Calculated properties

PBEsol on HSE06 bands + SOC predicts that holes in stannite Cu2ZnGeS4 (space group I-42m) has a carrier drift mobility in the a direction at room temperature of 80 cm² V⁻¹ s⁻¹ and a 300 K charge-carrier drift mobility parallel to the c-axis of 100 cm² V⁻¹ s⁻¹. r2SCAN predicts that monoclinic Sr2HfSnO6 (space group P21/c) (at 600 K) has a 50% quantile of the κL-weighted phonon frequency distribution for a 100 nm grain size of 73 cm^-1 and a 90% quantile of the κL-weighted phonon frequency distribution for a 100 nm grain size of 338 cm^-1. r2SCAN gives orthorhombic Mg6Sn2Si (space group Immm) a vibrational free energy F_vib at T = 50 K of 34 meV/atom, a vibrational free energy F_vib at T = 100 K of 31 meV/atom, a vibrational free energy F_vib at T = 200 K of 15 meV/atom, a vibrational free energy F_vib at T = 298 K of -12 meV/atom, a vibrational free energy F_vib at T = 600 K of -137 meV/atom and a vibrational free energy F_vib at T = 1000 K of -362 meV/atom. HSE06 + SOC gives holes in AgInS2 (space group R-3m) a (S²σ/τ)_max at room temperature of 63 ×10¹⁰ W/(m K² s), a (S²σ/τ)_max at T = 600 K of 140 ×10¹⁰ W/(m K² s) and a (S²σ/τ)_max at T = 900 K of 220 ×10¹⁰ W/(m K² s). r2SCAN gives monoclinic BaBeSiO4 (space group Cm) a 46 component of the elastic stiffness tensor in Voigt notation of -19.0 GPa. r2SCAN predicts that monoclinic TlZnPO4 (space group P21) has a largest thickness-shear coupling k² of 1.7 %, a maximum effective transverse piezoelectric coefficient e31,f of 0.32 C/m2 and a max. energy harvesting FoM of 0.86 GPa. r2SCAN predicts that orthorhombic TeO2 (space group Fdd2) has a high-frequency edge of the phonon DOS of 761 cm^-1, an average phonon frequency of 333 cm^-1, an equivalent Debye temperature for the first phonon frequency moment of 639 K, a largest frequency gap in the phonon band structure of 98 cm^-1, a zero-point vibrational energy (ZPVE) of 62.0 meV/atom and a gravimetric heat capacity at constant volume (298 K) of 0.366 J/(g K). In the lab, TeO2 (tetragonal, P41212) shows a Debye temperature of 250.5 K (293 K, from elastic constants, Hill average of measured single-crystal constants). r2SCAN gives hexagonal BaAg2 (space group P6/mmm) a Tc (μ* = 0.10) of 0.00 K and a Tc (μ* = 0.16) of 0.00 K.